DFT results

Ga$_3$PAs$_2$ (Cm) by PET-OMat-S (machine-learned potential) → energy relative to the ordered Imm2 structure 2.189 meV per atom
SnSi$_2$Ge$_3$ (Cc) by B3LYP (remark: doubtful: it includes the strain energy of another functional's geometry) → energy relative to the ordered Imm2 structure -2.752 meV per atom
In$_3$AsSb$_2$ (Cc), ordered, space group P1, 56% unlike pairs by LDA (remark: doubtful: it includes the strain energy of another functional's geometry) → energy relative to the ordered Imm2 structure -1.390 meV per atom
cadmium zinc telluride (Cd$_2$ZnTe$_3$) (Cc) by PBEsol → energy relative to the ordered Imm2 structure -1.518 meV per atom
Hg$_3$S$_2$Se (Cm) by PBEsol → energy relative to the ordered Imm2 structure 1.786 meV per atom
indium gallium aluminum nitride (In$_2$Ga$_2$AlN$_5$) (C222) by PBEsol (remark: doubtful: it includes the strain energy of another functional's geometry) → energy relative to the ordered Imm2 structure 0.285 meV per atom
Al$_3$P$_2$As (Cm) by optB86b-vdW (remark: doubtful: it includes the strain energy of another functional's geometry) → energy relative to the ordered Imm2 structure 1.904 meV per atom
B$_3$As$_2$Sb (Cm) by PBE → energy relative to the ordered Imm2 structure 12.65 meV per atom